Calculations on the gas-phase reaction Hf(N(CH3)2)3Cp → HfH(N(CH3)2)2Cp + CH3NCH2 with PBE0-D3(BJ) (remark: the same calculation in ωB97M-V missed its lab check on main-group barriers) yield an activation enthalpy at 298 K (one step) of 196.6 kJ/mol and an activation entropy at 298 K and 1 bar (one step) of -24 J/(mol K).

Calculations on the gas-phase reaction Al(CH2CHCH2)I2 → Al(CH2CHCH)I + HI with ωB97M-V//PBE0-D3(BJ) (remark: this method missed its lab check on main-group barriers; the saddle lies below the separated products) yield an activation enthalpy at 298 K (one step) of 216.6 kJ/mol.

With CCSD(T)//PBE0-D3(BJ), we obtain for the gas-phase reaction Ge(OEt)4 + H2S → Ge(OEt)3(SH) + EtOH (remark: not checked against measurements; the barrier from the reactants' complex may be much higher) an activation enthalpy at 298 K (one step, from separated reactants) of 79.4 kJ/mol.

Calculations on the gas-phase reaction AlMe2(OiPr) → AlHMe2 + Me2CO with PBE0-D3(BJ) (remark: not checked against measurements; the saddle lies below the separated products) yield an activation enthalpy at 298 K (one step) of 130.2 kJ/mol and an activation entropy at 298 K and 1 bar (one step) of -11 J/(mol K).

Calculations on the gas-phase reaction Hf(NMe2)3(OMe) → HfH(NMe2)3 + HCHO with ωB97M-V//PBE0-D3(BJ) (remark: not checked against measurements; the saddle lies below the separated products) yield an activation enthalpy at 298 K (one step) of 233.5 kJ/mol, a Gibbs energy of activation at 298 K and 1 bar (one step) of 238 kJ/mol, a Gibbs energy of activation at 500 K and 1 bar (one step) of 239 kJ/mol and a Gibbs energy of activation at 700 K and 1 bar (one step) of 238 kJ/mol.

Calculations on the gas-phase reaction SnH3(NEtMe) → SnH2 + HNEtMe with PBE0-D3(BJ) (remark: not checked against measurements) yield an activation enthalpy at 298 K (one step) of 171.2 kJ/mol and an activation entropy at 298 K and 1 bar (one step) of 1 J/(mol K).

With CCSD(T)//ωB97X-D3(BJ), we obtain for the gas-phase formation of Ta(SiCl$_{3}$)Cl$_{4}$ and HCl from TaCl$_{5}$ and SiHCl$_{3}$ by silylation (remark: not checked against measurements; its basis overbinds saddles with such heavy atoms, so the barrier is probably too low) an activation enthalpy at 298 K (from separated reactants, singlet path) of 150.6 kJ/mol.

With ωB97M-V//PBE0-D3(BJ), we obtain for the gas-phase reaction TiCl3(OEt) → TiCl3(OH) + C2H4 (remark: not checked against measurements) an activation enthalpy at 298 K (one step) of 228.5 kJ/mol, a Gibbs energy of activation at 298 K and 1 bar (one step) of 227 kJ/mol, a Gibbs energy of activation at 500 K and 1 bar (one step) of 226 kJ/mol and a Gibbs energy of activation at 700 K and 1 bar (one step) of 224 kJ/mol.